RuAl in Pm-3m, substitutional Si on the Ru site (Si_Ru) / RPBE (remark: not checked against measurements) / ΔEf relative to the most stable Si site (Ru-rich limit set by E_f = 0 for a native defect): 3.00 eV / ΔEf relative to the most stable Si site (Al-rich limit set by E_f = 0 for a native defect): 0.92 eV / formation energy relative to the most stable Si site, at the midpoint of the chemical potential range: 1.96 eV
CuAl2 in I4/mcm, substitutional Si on the Cu site (Si_Cu) / PBEsol (remark: not checked against measurements) / ΔEf relative to the most stable Si site (Cu-rich limit set by E_f = 0 for a native defect): 0.96 eV / ΔEf relative to the most stable Si site (Al-rich limit set by E_f = 0 for a native defect): 0.00 eV / formation energy relative to the most stable Si site, at the midpoint of the chemical potential range: 0.29 eV
Al3Ti in I4/mmm, substitutional Si on the Al site (Si_Al), Al sublattice 4d, Strukturbericht D0_22 / RPBE (remark: not checked against measurements) / ΔEf relative to the most stable Si site (Al-rich limit set by E_f = 0 for a native defect): 0.06 eV / ΔEf relative to the most stable Si site (Ti-rich limit set by E_f = 0 for a native defect): 0.06 eV / formation energy relative to the most stable Si site, at the midpoint of the chemical potential range: 0.06 eV
Ni2Al3 in P-3m1, substitutional Si on the Ni site (Si_Ni) / r2SCAN (remark: not checked against measurements) / ΔEf relative to the most stable Si site (Ni-rich limit set by E_f = 0 for a native defect): 1.61 eV / ΔEf relative to the most stable Si site (Al-rich limit set by E_f = 0 for a native defect): 0.00 eV / formation energy relative to the most stable Si site, at the midpoint of the chemical potential range: 0.79 eV